DFT results

[GGA-PBEsol] MnFeGe (space group P6₃/mmc), at 3 GPa: magnetic moment = 0.89 μ_B/atom
[r2SCAN+SOC] Magnéli phase V₉O₁₇: magnetic moment = 0.42 μ_B/atom
[DFT-LDA] IrCo₂NiAl₄ (space group R-3m): magnetic moment = 0.10 μ_B/atom
[GGA-PBEsol] CsCrSe2 (space group R-3m): magnetic moment = 0.75 μ_B/atom
[DFT-LDA] VSnS3Se (space group Pm): magnetic moment = 0.12 μ_B/atom
[GGA-PBEsol] MnFe₃Ni₈ (space group Fmmm), +4.5% shear strain between [001] and [010]: magnetic moment = 1.32 μ_B/atom
[PBEsol0] NiZrO₃ (space group R-3): magnetic moment = 0.40 μ_B/atom
[HSE] Co₂Ag₂Ir₃ (space group Cm), -1.6% biaxial strain in the (001) plane (remark: doubtful: the cell isn't fully relaxed): magnetic moment = 0.83 μ_B/atom
[r²SCAN] full-Heusler MnCo₂Sn, +1% biaxial strain in the (111) plane: magnetic moment = 1.31 μ_B/atom [measured: unstrained MnCo2Sn (Fm-3m): saturation moment per atom = 1.24 μB (low temperature compared to Tc, SQUID magnetometry)]
[r2SCAN+rVV10] V₂CrRh₅ (space group Amm2), Amm2 order with 100% unlike pairs (remark: not the ground state): magnetic moment = 0.32 μ_B/atom
[GGA-PBEsol] GdHgGa (space group P6₃/mmc), -1% uniaxial strain along [1-100]: magnetic moment = 2.46 μ_B/atom
[HISS] Fe₅Pd (space group P-3m1): magnetic moment = 2.50 μ_B/atom
[r²SCAN] YMnFeGe₂ (space group I-4m2), +1.5% biaxial strain in the (001) plane: magnetic moment = 1.22 μ_B/atom
[r²SCAN] Cd₂Mn₂SSe₃ (space group P1), +2.4% uniaxial strain along [001]: magnetic moment = 0.00 μ_B/atom
[GGA-PBEsol] Sc₂FeVO₆ (space group R3), -2.4% biaxial strain in the (0001) plane, other dimensions held (remark: doubtful): magnetic moment = 0.30 μ_B/atom
[GGA-PBEsol] Ca₂MnSbO₆ (space group C2/m), +1.2% shear strain between [001] and [010] (remark: not the ground state): magnetic moment = 0.40 μ_B/atom